Computed values

In2 Mg1 Pd9 (space group P4/mmm) | DFT-r2SCAN | plasma frequency ωp 4.75 eV | Fermi-surface rms average of vF 3.99 ×10⁵ m/s | product of resistivity and mean free path 10.5 ×10⁻¹⁶ Ω m² | smallest principal plasma frequency 4.46 eV | maximum plasma energy ħω_p 4.88 eV | ρ0λ along the best axis 10.0 ×10⁻¹⁶ Ω m²
Cu1 Ge2 Ta1 (space group P4/nmm) | DFT-r2SCAN | plasma frequency ωp 2.18 eV | Fermi-surface rms average of vF 3.52 ×10⁵ m/s | product of resistivity and mean free path 41.0 ×10⁻¹⁶ Ω m² | smallest principal plasma frequency 1.71 eV | maximum plasma energy ħω_p 2.38 eV | ρ0λ along the best axis 34.7 ×10⁻¹⁶ Ω m²
Ag12 In3 Mg1 (space group P4/mmm) | DFT-r2SCAN | plasma frequency ωp 7.42 eV | Fermi-surface rms average of vF 11.6 ×10⁵ m/s | product of resistivity and mean free path 10.9 ×10⁻¹⁶ Ω m² | smallest principal plasma frequency 7.05 eV | maximum plasma energy ħω_p 7.59 eV | ρ0λ along the best axis 10.4 ×10⁻¹⁶ Ω m²
V5Ge3B (space group P63/mcm) | DFT-r2SCAN | plasma frequency ωp 1.49 eV | Fermi-surface rms average of vF 1.52 ×10⁵ m/s | product of resistivity and mean free path 36.4 ×10⁻¹⁶ Ω m² | smallest principal plasma frequency 1.42 eV | maximum plasma energy ħω_p 1.63 eV | ρ0λ along the best axis 29.9 ×10⁻¹⁶ Ω m²
Nb5Ir4Pt (space group P4/mmm) | DFT-r2SCAN | plasma frequency ωp 6.73 eV | Fermi-surface rms average of vF 6.13 ×10⁵ m/s | product of resistivity and mean free path 7.02 ×10⁻¹⁶ Ω m² | smallest principal plasma frequency 5.58 eV | maximum plasma energy ħω_p 7.24 eV | ρ0λ along the best axis 5.98 ×10⁻¹⁶ Ω m²
Ca3 Ga3 Zn2 (space group Cmcm) | DFT-r2SCAN | plasma frequency ωp 3.59 eV | Fermi-surface rms average of vF 4.55 ×10⁵ m/s | product of resistivity and mean free path 18.9 ×10⁻¹⁶ Ω m² | smallest principal plasma frequency 2.89 eV | maximum plasma energy ħω_p 4.53 eV | ρ0λ along the best axis 11.7 ×10⁻¹⁶ Ω m²
Fe1 Rh1 V1 Zn1 (space group F-43m) | DFT-r2SCAN | plasma frequency ωp 2.04 eV | Fermi-surface rms average of vF 2.03 ×10⁵ m/s | product of resistivity and mean free path 26.4 ×10⁻¹⁶ Ω m²
Co1 Cu1 Ti2 (space group P4/mmm) | DFT-r2SCAN | plasma frequency ωp 4.04 eV | Fermi-surface rms average of vF 4.26 ×10⁵ m/s | product of resistivity and mean free path 13.4 ×10⁻¹⁶ Ω m² | smallest principal plasma frequency 3.86 eV | maximum plasma energy ħω_p 4.37 eV | ρ0λ along the best axis 11.1 ×10⁻¹⁶ Ω m²
Y3Mg4Cu2 (space group C2/m) | DFT-r2SCAN | plasma frequency ωp 3.33 eV | Fermi-surface rms average of vF 4.06 ×10⁵ m/s | product of resistivity and mean free path 19.8 ×10⁻¹⁶ Ω m² | smallest principal plasma frequency 2.89 eV | maximum plasma energy ħω_p 3.85 eV | ρ0λ along the best axis 14.9 ×10⁻¹⁶ Ω m²
Sm2 Zn17 (space group P63/mmc) | DFT-r2SCAN | plasma frequency ωp 3.96 eV | Fermi-surface rms average of vF 6.48 ×10⁵ m/s | product of resistivity and mean free path 21.8 ×10⁻¹⁶ Ω m² | smallest principal plasma frequency 3.87 eV | maximum plasma energy ħω_p 4.13 eV | ρ0λ along the best axis 20.4 ×10⁻¹⁶ Ω m²
NdIr3 (space group R-3m) | DFT-r2SCAN | plasma frequency ωp 2.99 eV | Fermi-surface rms average of vF 2.74 ×10⁵ m/s | product of resistivity and mean free path 16.3 ×10⁻¹⁶ Ω m² | smallest principal plasma frequency 2.89 eV | maximum plasma energy ħω_p 3.18 eV | ρ0λ along the best axis 15.7 ×10⁻¹⁶ Ω m²
Ga10 Ni1 Y2 (space group I4/mmm) | DFT-r2SCAN | plasma frequency ωp 3.70 eV | Fermi-surface rms average of vF 6.76 ×10⁵ m/s | product of resistivity and mean free path 27.7 ×10⁻¹⁶ Ω m² | smallest principal plasma frequency 1.88 eV | maximum plasma energy ħω_p 4.33 eV | ρ0λ along the best axis 21.0 ×10⁻¹⁶ Ω m²
B4 Cr1 Dy1 (space group Pbam) | DFT-r2SCAN | plasma frequency ωp 0.79 eV | Fermi-surface rms average of vF 2.48 ×10⁵ m/s | product of resistivity and mean free path 201 ×10⁻¹⁶ Ω m² | smallest principal plasma frequency 0.67 eV | maximum plasma energy ħω_p 0.87 eV | ρ0λ along the best axis 176 ×10⁻¹⁶ Ω m²
HfSb (space group P213) | DFT-r2SCAN | plasma frequency ωp 4.12 eV | Fermi-surface rms average of vF 6.07 ×10⁵ m/s | product of resistivity and mean free path 18.2 ×10⁻¹⁶ Ω m²
La4 P1 Pt1 S2 (space group P2/m) | r2SCAN+rVV10 | plasma frequency ωp 2.21 eV | Fermi-surface rms average of vF 2.71 ×10⁵ m/s | product of resistivity and mean free path 29.2 ×10⁻¹⁶ Ω m² | smallest principal plasma frequency 1.73 eV | maximum plasma energy ħω_p 2.56 eV | ρ0λ along the best axis 23.0 ×10⁻¹⁶ Ω m²
LaSc2Zr (space group Pmmm) | DFT-r2SCAN | plasma frequency ωp 3.41 eV | Fermi-surface rms average of vF 3.41 ×10⁵ m/s | product of resistivity and mean free path 15.3 ×10⁻¹⁶ Ω m² | smallest principal plasma frequency 2.61 eV | maximum plasma energy ħω_p 4.07 eV | ρ0λ along the best axis 10.9 ×10⁻¹⁶ Ω m²